Task: estimate the r2SCAN result for SrZn2Al in Pnma.
Answer: absorption cross section per unit volume of a small sphere in water from 400 to 700 nm 15 μm²/μm³ and absorption cross section per unit volume of a small sphere in water from 700 to 1350 nm 6.4 μm²/μm³

Task: estimate the r2SCAN result for YZn3 in Cmcm.
Answer: Y 4d orbital occupancy per atom 2.9, barycentre of the filled part of the Y 4d band referenced to the Fermi energy -1.75 eV, Zn 3d orbital occupancy per atom 10 and barycentre of the filled part of the Zn 3d band referenced to the Fermi energy -7.41 eV